InGaZnO₄ (amorphous, quench rate = 3 K/ps), In atom (bonded to 6 O; 3.35 Å from the defect) at an O vacancy holding two H (charge 0; as two H on metals; the missing O was bonded to 2 In, 1 Ga and 1 Zn; nearest metals Ga at 1.7 Å, Zn at 2.0 Å, In at 2.2 Å, In at 2.6 Å and Zn at 3.3 Å) / HSE06 on r2SCAN geometries (remark: such values missed their lab check, which had only other elements; a learned potential made the glass) / quadrupole coupling C_Q of ¹¹⁵In 381 MHz